Simulation summary

Within PBE, CuAu-ordered InGaSb2 [P-4m2] is found to have an average volume per atom of 33.2 Å3/atom. Within PBEsol, trigonal AlMoTiC [P-3m1, No. 164] (4 GPa) (remark: without LO-TO splitting) is found to have a highest optical phonon frequency at Γ of 681 cm⁻¹. cubic PbBaO3 was studied in PBEsol, where its a-axis length equals 4.293 angstrom, its D_calc equals 8.241 g/cm3, its average nearest-neighbor distance ⟨dNN⟩ equals 2.324 angstrom and its shortest distance between lead and a neighbouring atom equals 2.146 angstrom. Experiment gives it a = 4.273 Å (cubic perovskite) and a density of 8.3 g/cm³ (perovskite). Within r2SCAN, monoclinic B3Al2Sb5 [C2, No. 5] is found to have an orientationally averaged effective hole mass (harmonic average) of 0.186 m_0. orthorhombic Al5WTi2 [Pmm2, No. 25] ((001) in-plane biaxial strain of -2%) was studied in PET-OMat-S (machine-learned potential), where its average volume per atom equals 15.4 Å3/atom. cubic AuPt7 [Fm-3m, No. 225] was studied in EAM (force field) (remark: without LO-TO splitting), where its highest optical phonon frequency at Γ equals 159 cm⁻¹. Within WC, WCr2Si6 [C222] is found to have a computed band gap of 0.16 eV. ZnCd3O4 [P-43m] was studied in r2SCAN, where its formation energy per atom equals -1.28 eV per atom. Within HSE06@PBE, a sheet of Mo3S5Te is found to have a computed lowest direct band-gap energy E_dir of 2.213 eV. FeCo9 [P-6m2] (+4.5% uniaxial strain along [1-100]) was studied in PBEsol, where its average DOS within approximately ±0.2 eV of the Fermi level equals 0.955 states/eV per atom, its spin polarisation in the vicinity of the Fermi level equals -64.08 % and its maximum site-projected spin moment equals 2.513 Bohr magnetons. Within PBE, Mo2C [Pbcn] (+2% biaxial strain in the (001) plane) is found to have an average DOS within approximately ±0.4 eV of the Fermi level of 0.606 states/eV per atom, a strain energy of 15.00 meV atom⁻¹ and a mean in-plane stress (negative in compression) of 9.610 GPa. tetragonal Mg2SSe [P-4m2, No. 115] (uniaxial strain ∥ [001]: -0.8%) was studied in PBEsol, where its a-axis length equals 4.112 angstrom, its lattice constant c equals 5.736 angstrom, its D_calc equals 2.733 g/cm3, its average nearest-neighbor distance ⟨dNN⟩ equals 2.485 angstrom, its shortest center-to-vertex distance in the Se coordination polyhedron equals 2.552 angstrom and its longest Se bond length in the first coordination shell equals 2.552 angstrom. CdZnSn2O6 [R3] (R3 order with 23% unlike pairs) was studied in PBEsol0 (remark: doubtful: it includes the strain energy of another functional's geometry), where its energy relative to the R3 ordering with 46% unlike pairs equals 77.64 meV atom⁻¹. hexagonal BeSiN2 [P-6m2, No. 187] was studied in rev-vdW-DF2, where its a-axis length equals 2.924 angstrom, its lattice constant c equals 5.174 angstrom, its D_calc equals 2.823 g/cm3 and its average nearest-neighbor distance ⟨dNN⟩ equals 1.688 angstrom. Measurements on BeSiN2 (wurtzite, P63mc) find a density of 3.24 g/cm³ (X-ray density). Within PBE, rhombohedral CdHgCs4Te2 [R-3m, No. 166] ((0001) in-plane biaxial strain of +1%) is found to have an average volume per atom of 48.4 Å3/atom. InTe [R3m] (-1.2% biaxial strain in the (0001) plane) was studied in PBE+D3(BJ), where its strain perpendicular to the (0001) plane equals 0.920 %.